DFT results

At the ωB97X-D3(BJ) level, the pre-reaction complex in the gas-phase reaction of Si(CH3)3(OCH3) with cyclo[OSiH2OSiH2] to give Si(CH3)3(OSiH2OSiH2OCH3) (singlet; second reactant: a molecular model of a siloxane ring of two Si; surface modeled: silica) shows an entropy minus the summed entropies of the isolated reactants, all at 1 bar and 298 K of -164.6 J/(mol K) and a Σq_Hirshfeld (atoms of reactant 1) of 0.18 e.
At the r²SCAN level, Zn_Si at the (112)[1-10] symmetric tilt grain boundary in C11b MoSi2 (Si-site substitution at the loosest site, GB area per solute 0.82 nm²) (remark: not checked against measurements) shows an E_seg relative to a substitutional site in bulk MoSi2 (negative if bound) of -0.21 eV.
At the PBE0-D3(BJ)//ωB97X-D3(BJ) level, the gas-phase dissociative ionization e⁻ + MnCl(CO) → Mn(CO)⁺ + Cl + 2 e⁻ (remark: not checked against measurements) shows an Eth (thermochemical, 0 K) of 11.08 eV.
According to HSE06 on r2SCAN geometries, an O atom (bonded to 1 In, 2 Ga and 1 Zn; to 2 Ga and 1 Zn without the defect; 3.67 Å from the defect) at an O vacancy holding two H (charge 0; as two H on metals; the missing O was bonded to 2 In, 1 Ga and 1 Zn; nearest metals In at 1.6 Å, Ga at 1.8 Å, Zn at 2.7 Å, In at 3.3 Å and Ga at 3.8 Å) in amorphous InGaZnO_x (In/Ga/Zn molar ratio 1/3/2) (remark: such values missed their lab check; a learned potential made the glass; the structure isn't a minimum in HSE06; includes a lasting rearrangement of the glass) has a ¹⁷O NMR quadrupolar coupling parameter C_Q of 3.01 MHz.
According to LDA, Sr2TiO4 in the Ruddlesden-Popper structure ((001) film clamped to the lattice of SrRuO3, space group I4/mmm, the ideal Ruddlesden-Popper cell's axes a ≤ b, single domain at 0 K and fixed strain) (remark: the same calculation in r2SCAN+rVV10 missed its lab check) has an average total (electronic + ionic) dielectric constant of 71.0, a static dielectric constant perpendicular to the film of 17.8, a zero-frequency relative permittivity along a of 97.7, a static εr along b of 97.7 and a static permittivity parallel to the c axis of 17.8.
At the PBEsol level, In-doped wurtzite Al0.67Sc0.33N with In on 4.17% of cation sites (zero external stress, single Al30Sc16In2N48 SQS cell, concerted ferroelectric switching via layered hexagonal geometry) (remark: the same calculation in r2SCAN+rVV10 missed its lab check; real films switch at far lower fields) shows an Ec,int from the path's maximum slope, forward direction of 9.7 MV/cm and an intrinsic switching field from the maximum slope of the energy path, backward of 10.1 MV/cm.
According to RPBE//rev-vdW-DF2, CH2CH(ads) → CH2C(ads) + H(ads) on the Ir(111) surface has an intrinsic activation energy of the surface step, from the adsorbed reactant of 0.19 eV.
According to HSE06 on r2SCAN geometries, an O atom (neighbours Ga at 1.87 Å (which has 4 O), Ga at 1.88 Å (4 O), Ga at 1.92 Å (4 O); 3.11 Å from the defect) at an O vacancy holding one H (charge +1; as H on metal; the missing O was bonded to 3 Ga; nearest metals Ga at 1.9 Å, Ga at 2.2 Å, Ga at 2.3 Å, Ga at 3.3 Å and Ga at 3.7 Å) in a-Ga2O3 (remark: such values missed their lab check; a learned potential made the glass) has a ¹⁷O NMR quadrupolar coupling parameter C_Q of 5.34 MHz and an EFG tensor asymmetry of 0.48.